- Ru (0001), bare, bis(cyclopentadienyl)dimethylhafnium adsorbed on a full inhibitor layer of 3-hexyne (bound by hexyne → C6H9* + ½ H2; 3.2 per nm²), 10 Pa gas pressure, 1.57 nm² cell: transition-state theory on rev-vdW-DF2//r2SCAN+rVV10 (remark: not checked against measurements; with estimated vibrations) log10 of the equilibrium fractional coverage by the intact molecule, ignoring reactions (250 °C) -9.2
- alpha-cristobalite SiO2(101) with 4.9 surface Si-H sites/nm², reaction Si-H* + Ru(PhEt)(Et-chd) → Si-Ru(PhEt)(Et-chd·H)* (Ru(PhEt)(Et-chd) = (1-ethyl-1,4-cyclohexadiene)(ethylbenzene)ruthenium), 10 Pa gas pressure, 1.63 nm² cell: transition-state theory on r2SCAN+rVV10 (remark: this method missed its lab check on sticking probabilities; a lower path may exist; with estimated vibrations) log10 of the prefactor of the reaction from the adsorbed state in s⁻¹ (250 °C) 13.4, log10 of the rate constant of the reaction from the adsorbed state in s⁻¹ (250 °C) -1.8
- pristine cubic TaN(100), distorted, reaction [C6H6N]* + Ta(NMe2)5 → NMe2* + [C6H6N]Ta(NMe2)4* (Ta(NMe2)5 = pentakis(dimethylamido)tantalum) at a full inhibitor layer of aniline (bound by aniline → C6H6N* + ½ H2; 3.9 per nm²), cell footprint 1.54 nm²: optB88-vdW//r2SCAN+rVV10 (remark: not checked against measurements; from a constrained structure, not a true saddle; its electronic state is in doubt; the ideal slab's distortion is peculiar to this cell) transition-state energy (relative to the separated reactants) 6.80 eV, activation barrier (from the adsorbed state) 7.72 eV
- Cu (111), bare, reaction Ru(tmm)(CO)3 → C7H5O3Ru* + H* (by C-H scission; Ru(tmm)(CO)3 = tricarbonyl(trimethylenemethane)ruthenium), 10 Pa gas pressure, 0.88 nm² cell: transition-state theory on rev-vdW-DF2//r2SCAN+rVV10 (remark: this method missed its lab check on sticking probabilities; a lower, reacted state exists) Arrhenius activation energy of the reaction from the adsorbed state (250 °C) 0.57 eV, log10 of the rate constant of the reaction from the adsorbed state in s⁻¹ (250 °C) 8.4, log10 of the reverse rate constant in s⁻¹ (250 °C) 9.4, log10 of the reaction probability per collision (250 °C) -8.9